Computed values

With PBEsol, we obtain for AlTl$_{8}$ (I4/mmm, tetragonal) a single-crystal elastic constant C33 of 46.87 GPa, a single-crystal elastic constant C44 of 11.27 GPa and a Poisson's ratio (Hill) of 0.416. With vdW-DF2, we obtain for HfBaS$_{3}$ (R$\bar{3}$, rhombohedral) (remark: doubtful) a hole effective mass (harmonic mean over directions) of 0.707 mₑ. With r²SCAN, we obtain for a nanosheet of ZrSiTe (uniaxially strained by +2% along a shortest lattice vector) a uniaxial stress (tension positive) of 3.520 N/m. Calculations on ZrCaSO$_{6}$ (P312, trigonal) with PBEsol (remark: doubtful) yield a hole effective mass (harmonic mean over directions) of 3.666 mₑ. Calculations on NiCu$_{3}$Co$_{4}$ (Immm, orthorhombic) with SevenNet-l3i5 (machine-learned potential) yield a softest optical mode frequency at q = 0 (negative if unstable) of 135.8 1/cm. With PBEsol+D3(BJ), we obtain for CuLi$_{2}$PS$_{4}$ (I$\bar{4}$2m, tetragonal) (remark: doubtful: it includes the strain energy of another functional's geometry) a ΔH$_{f}$ of -0.8 eV atom⁻¹. With r2SCAN+rVV10, we obtain for C$_{20}$H$_{10}$N$_{2}$ (P$\bar{1}$, triclinic) (under 4 GPa) a hole effective mass (harmonic mean over directions) of 2.193 mₑ. Calculations on Ga$_{4}$InCu$_{2}$ (C2/m, monoclinic) with PBEsol yield an avg. NN distance at the Cu site (10 neighbors) of 2.757 Å. With r2SCAN+rVV10, we obtain for MoVPtS$_{6}$ (Cm, monoclinic) (under 2 GPa) a density of states N(E) averaged over approximately E$_{F}$ ± 0.2 eV of 0.327 states/eV per atom. With r²SCAN, we obtain for TiGa$_{4}$O$_{8}$ (C2/m, monoclinic) (+1.5% shear deformation between [001] and [010]) a lowest photon energy hν with α ≥ 10 μm⁻¹ of 4.023 eV, a reflectivity at 589 nm of 12.53 %, a real refractive index (589 nm) of 2.096, an extinction coefficient κ (λ = 589 nm) of 0.000, a real refractive index (193 nm) of 2.011 and an extinction coefficient κ (λ = 193 nm) of 0.620. With MACE-MPA-0 (machine-learned potential), we obtain for RhCo$_{6}$ (C2/m, monoclinic) (remark: without LO-TO splitting) a maximum zone-center phonon frequency (no LO-TO splitting) of 232 1/cm. With HSE06+D3(BJ), we obtain for VPtSe2Te2 (Cm) (spins up-up-down) a calculated band gap of 0.0 eV.